First-principles data

AuSnBi2 (P4/nmm, #129) was studied in r²SCAN+rVV10, where its reflectivity at 450 nm equals 69 %, its reflectivity at 550 nm equals 70 %, its reflectivity at 633 nm equals 71 % and its reflectivity at 650 nm equals 71 %. Within r²SCAN+rVV10, Bi3AuSe2 (P-3m1, #164) is found to have a reflectivity at 450 nm of 69 %, a reflectivity at 550 nm of 71 %, a reflectivity at 633 nm of 69 % and a reflectivity at 650 nm of 68 %. Within DFT (r2SCAN), Ti2CuAs3 (P-4m2) is found to have a reflectivity at 450 nm of 52 %, a reflectivity at 550 nm of 46 %, a reflectivity at 633 nm of 49 % and a reflectivity at 650 nm of 49 %. Within DFT (r2SCAN), Y4RuAg3 (P4/mmm, #123) is found to have a reflectivity at 450 nm of 36 %, a reflectivity at 550 nm of 50 %, a reflectivity at 633 nm of 51 % and a reflectivity at 650 nm of 50 %. Within DFT (r2SCAN), Pd4PtCu7 (P-3m1, #164) is found to have a reflectivity at 450 nm of 58 %, a reflectivity at 550 nm of 65 %, a reflectivity at 633 nm of 70 % and a reflectivity at 650 nm of 70 %. Within DFT (r2SCAN), Ca2IrGa6 (C2/m, #12) is found to have a reflectivity at 450 nm of 55 %, a reflectivity at 550 nm of 60 %, a reflectivity at 633 nm of 61 % and a reflectivity at 650 nm of 61 %. Within DFT (r2SCAN), ordered Hf2Sn0.5Si0.5C (P-6m2, #187) is found to have a reflectivity at 450 nm of 49 %, a reflectivity at 550 nm of 47 %, a reflectivity at 633 nm of 48 % and a reflectivity at 650 nm of 49 %. Within DFT (r2SCAN), BaGa2Si2 (Pnma) is found to have a reflectivity at 450 nm of 57 %, a reflectivity at 550 nm of 56 %, a reflectivity at 633 nm of 51 % and a reflectivity at 650 nm of 50 %. V3Ru4Ge (Pmmm) was studied in DFT (r2SCAN), where its reflectivity at 450 nm equals 61 %, its reflectivity at 550 nm equals 59 %, its reflectivity at 633 nm equals 59 % and its reflectivity at 650 nm equals 59 %. WCoRuIr (Pmmm, #47) was studied in DFT (r2SCAN), where its reflectivity at 450 nm equals 65 %, its reflectivity at 550 nm equals 68 %, its reflectivity at 633 nm equals 69 % and its reflectivity at 650 nm equals 69 %. Ba2MgAu3 (Fmmm) was studied in DFT (r2SCAN), where its reflectivity at 450 nm equals 38 %, its reflectivity at 550 nm equals 56 %, its reflectivity at 633 nm equals 59 % and its reflectivity at 650 nm equals 59 %. Within DFT (r2SCAN), BaPdIn4 (Pmma) is found to have a reflectivity at 450 nm of 65 %, a reflectivity at 550 nm of 66 %, a reflectivity at 633 nm of 65 % and a reflectivity at 650 nm of 64 %. Sr2AgZn (Amm2) was studied in DFT (r2SCAN), where its reflectivity at 450 nm equals 56 %, its reflectivity at 550 nm equals 69 %, its reflectivity at 633 nm equals 65 % and its reflectivity at 650 nm equals 66 %. Ca2Ir2In3 (C2/m, #12) was studied in DFT (r2SCAN), where its reflectivity at 450 nm equals 46 %, its reflectivity at 550 nm equals 46 %, its reflectivity at 633 nm equals 52 % and its reflectivity at 650 nm equals 53 %. Within DFT (r2SCAN), WNiP2 (P63/mmc) is found to have a reflectivity at 450 nm of 50 %, a reflectivity at 550 nm of 46 %, a reflectivity at 633 nm of 46 % and a reflectivity at 650 nm of 46 %. Sc8SnS4 (I4/m, #87) was studied in DFT (r2SCAN), where its reflectivity at 450 nm equals 38 %, its reflectivity at 550 nm equals 44 %, its reflectivity at 633 nm equals 46 % and its reflectivity at 650 nm equals 47 %. Within DFT (r2SCAN), Ti2CrCu (P4/mmm) is found to have a reflectivity at 450 nm of 48 %, a reflectivity at 550 nm of 51 %, a reflectivity at 633 nm of 53 % and a reflectivity at 650 nm of 53 %. Within DFT (r2SCAN), Zr4GaSb (P4/mcc, #124) is found to have a reflectivity at 450 nm of 46 %, a reflectivity at 550 nm of 52 %, a reflectivity at 633 nm of 51 % and a reflectivity at 650 nm of 51 %. Within DFT (r2SCAN), BaRh3BAs (Cmcm, #63) is found to have a reflectivity at 450 nm of 45 %, a reflectivity at 550 nm of 51 %, a reflectivity at 633 nm of 51 % and a reflectivity at 650 nm of 51 %. Zr4Ru3Cu (Pmmm, #47) was studied in DFT (r2SCAN), where its reflectivity at 450 nm equals 46 %, its reflectivity at 550 nm equals 50 %, its reflectivity at 633 nm equals 58 % and its reflectivity at 650 nm equals 59 %. Within DFT (r2SCAN), Nb4RhPt3 (C2/m, #12) is found to have a reflectivity at 450 nm of 59 %, a reflectivity at 550 nm of 63 %, a reflectivity at 633 nm of 64 % and a reflectivity at 650 nm of 64 %. Within DFT (r2SCAN), Y2TiRh4P3 (P-4m2, #115) is found to have a reflectivity at 450 nm of 48 %, a reflectivity at 550 nm of 50 %, a reflectivity at 633 nm of 44 % and a reflectivity at 650 nm of 43 %. Within DFT (r2SCAN), Cu10Si3 (P63/m) is found to have a reflectivity at 450 nm of 51 %, a reflectivity at 550 nm of 64 %, a reflectivity at 633 nm of 61 % and a reflectivity at 650 nm of 60 %. Hf4GaSi3 (Pmm2) was studied in DFT (r2SCAN), where its reflectivity at 450 nm equals 45 %, its reflectivity at 550 nm equals 48 %, its reflectivity at 633 nm equals 50 % and its reflectivity at 650 nm equals 50 %.